Computed values

| formula | symmetry | theory | result |
|---|---|---|---|
| Sc2Co | I4/mcm | B3LYP | spin moment of Sc 0.00 μB; spin moment of Co 1.30 μB |
| Sc-Al compound Sc2Al | P63/mmc | r²SCAN+rVV10 | spin moment of Sc 0.31 μB |